crystal & system & theory & Re–Te nearest-neighbour bond length for charge +2 [angstrom] & Δr(Re) from the lattice site, q = +2 [angstrom] & Re–Te nearest-neighbour bond length for charge +1 [angstrom] & Δr(Re) from the lattice site, q = +1 [angstrom] & Re–Te nearest-neighbour bond length for charge 0 [angstrom] & Δr(Re) from the lattice site, q = 0 [angstrom] \\
\hline
sphalerite-type CdTe & Re$_{\mathrm{Cd}}$ & DD-RSH-CAM & 2.61 & 0.07 & 2.69 & 0.02 & 2.76 & 0.04 \\